DFT results

Ba3InN3 (P63/m) was studied in PET-OMat-S+D3(BJ) (machine-learned potential), where its bulk modulus K equals 53 GPa.
Ba2RuTaO6 (Fm-3m) was studied in DFT-PBEsol, where its bulk modulus K equals 188 GPa.